With DFT-LDA, we obtain for MgNi2P2(100) surface in I4/mmm, no. 139 (9.6 Å thick film) (remark: doubtful: it includes the strain energy of another functional's geometry) an E_surf of 1.3 J m-2.

With HSE06 hybrid DFT, we obtain for a neutral O vacancy defect (site 4 of 4) in alpha-KLuW2O8 (supercell size: 24 atoms) a calculated widest DOS gap near the Fermi level EF of 3.380 eV and a calculated electronic gap between occupied and empty levels of 1.417 eV.